1. Mn$_5$Al (C2/m): DFT (r2SCAN) number of 3d electrons per manganese atom in filled states 5.6, mean energy of the filled manganese 3d states measured from the Fermi level -3.45 eV, number of 3p electrons per aluminum atom in filled states 3.1, mean energy of the filled aluminum 3p states measured from the Fermi level -3.46 eV